* CoNiAg2Cu4 (P4/nmm), 2 + 2 superlattice: SevenNet-0 (machine-learned potential) mean atomic volume 13.3 A^3/atom
* MgCd3Se2S2 (P-42m), 2 + 2 superlattice: DFT-PBE mean atomic volume 27.1 A^3/atom
* AgPd (P3m1), 4 + 4 superlattice: MACE-MPA-0 (machine-learned potential) mean atomic volume 16.7 A^3/atom
* Ga3AsSb2 (P3m1): PBE+D3 mean atomic volume 27.7 A^3/atom